Task: estimate the GGA-PBE result for Li₄SiCPN₃ (Amm2, No. 38) (remark: doubtful: it includes the strain energy of another functional's geometry).
Answer: energy of mixing ΔE_mix (reference states: Li₄C₂PN₃ and Li₄Si₂PN₃, both in space group Amm2) 12.60 meV atom⁻¹